formula; case; theory; remark; peak energy of the O K-edge absorption (5th of 5 peaks) [eV]
amorphous mixed oxide of indium, gallium and zinc in the atomic proportions 2:1:1; O atom (neighbours In at 2.04 Å (which has 6 O), Zn at 2.09 Å (5 O), In at 2.23 Å (6 O), In at 2.26 Å (7 O)), defect-free, melt-quenched sample 8, broadened by 1 eV, energy scale aligned to the experimental peak of ZnO; r2SCAN with half a core hole; "such values missed their lab check; a learned potential made the glass"; 546.0